First-principles data

Compound  Space group  Case  Theory  Remark  Result
MgB4 (magnesium tetraboride)  Pnma  -  HSE06 with spin-orbit coupling where it matters, at 300 K  -  density-of-states mass of the holes in HSE06 0.38 mₑ
face-centered cubic iridium(111) surface  -  -  r2SCAN  -  adsorption energy of whole H2O in r2SCAN -0.41 eV
Ti4InN  Cmcm  (100) surface  r2SCAN  -  surface energy 1.64 J/m²
LiHf3Rh4  P4/mmm  -  r2SCAN  -  bulk modulus 158 GPa
Be2Sn2As3P  C2  -  r2SCANh  -  theoretical least direct gap 1.66 eV; theoretical band gap with spin-orbit coupling 1.37 eV; density 4.94 g/cm³; energy above competing phases 4 meV/atom
alpha-Al2O3  R-3c  interstitial Al  r2SCAN  may include the filling of a band  binding energy of one added Al atom -11.67 eV; voltage for one added Al atom -3.89 V
Nb5S4  I4/m  -  r2SCAN  -  shear modulus 65 GPa; Young's modulus 168 GPa
CuVO3  R3c  -  r2SCAN  -  shear modulus 42 GPa; Young's modulus 115 GPa
LuAsSe  Pnma  -  r2SCAN  -  bulk modulus 83 GPa
GaGeO3  P-31m  -  r2SCAN, without spin-orbit coupling, over all directions  -  mean electron mass 0.30 electron masses
Ca2Pd3Ge  R-3m  -  r2SCAN+rVV10  -  volume 18.4 Å³ per atom
Ca24CuMg7O32  Fmmm  -  r2SCAN0  -  energy of formation -3.00 eV per atom